Compound	Symmetry	Functional	Pb-site bond length averaged over the 6 nearest neighbours [Å]
PbSiGe<sub>2</sub>	No. 3	LDA	2.940